{"compound": "wurtzite AlN", "space_group": "P63mc", "system": "Ti on Al's site, charge 0, spin 1/2, about Cs symmetry, nucleus: Al with 4 N at 1.86 to 1.90 Å, 3.17 Å from the atom with the most spin, mean of 2 alike", "method": "r2SCAN on HSE06 geometries", "²⁷Al CQ [MHz]": 1.99, "site spin magnetisation (Voronoi-cell integration) [electrons]": 0.006}